Calculated properties

compound  symmetry  functional  conduction-band effective mass [m0]
Li3CeNp2Se6  C2/m  r2SCAN meta-GGA  0.51
Rb3YU2Te6  C2/m, #12  r2SCAN+rVV10  0.44
Li2CaThS4  P2/m, #10  r2SCAN meta-GGA  0.79
La2ZnSe4  P21/m  r2SCAN+rVV10  0.41
Al7S10  R32, #155  r2SCAN meta-GGA  0.95
K6Tl2Sb3  C2/c, #15  r2SCAN+rVV10  1.70
K2Sn2Se5  C2/c, #15  r2SCAN+rVV10  0.50
Tl2MgSnO6  R3, #146  r2SCAN meta-GGA  0.22
Tl3La3HfS8  R-3m, #166  r2SCAN+rVV10  0.72
CsGa(SO4)2  P-3, #147  r2SCAN meta-GGA  0.65
NbRhCuGa  F-43m, #216  r2SCAN meta-GGA  1.10
K2Ag2TeO6  C2/m, #12  r2SCAN meta-GGA  8.10
SrMn3Br8  R-3m, #166  r2SCAN+U+rVV10  2.10
Am2Hf2O7  Fd-3m, #227  r2SCAN meta-GGA  9.20
CdGa4Sb4Se  R3m  r2SCAN+rVV10  0.05
Ge3Te2Se  P-3m1  r2SCAN+rVV10  0.12